Calculated properties

bare TiN(100) slab, reaction Ru(C6H6)(chd) → Ru(chd)* + C6H6* (Ru(C6H6)(chd) = (benzene)(1,3-cyclohexadiene)ruthenium) at a full inhibitor layer of butanethiol (bound by BuSH → C4H9S* + ½ H2; 5.6 per nm²), less one molecule per cell,, A = 1.78 nm², P = 10 Pa
functional: transition-state theory on r²SCAN+rVV10
remark: not checked against measurements; from a constrained structure, not a true saddle; its electronic state is in doubt; the inhibitors move aside, over an unknown barrier; the reference layer relaxed to a lower form; with estimated vibrations
log10 of the prefactor of the reaction from the adsorbed state in s⁻¹ (250 °C): 13.0
log10 of the rate constant of the reaction from the adsorbed state in s⁻¹ (250 °C): -28.3